Simulation summary

Task: estimate the RPBE result for a single iridium atom on the (110) face of copper (remark: the same calculation in r2SCAN+rVV10 missed its lab check on barriers; the adatom is metastable, as it's lower once it enters or rearranges the surface).
Answer: hopping diffusion barrier in the easiest direction 0.483 eV, hopping diffusion barrier in the second easiest direction 2.204 eV and barrier for exchange with a surface atom 0.242 eV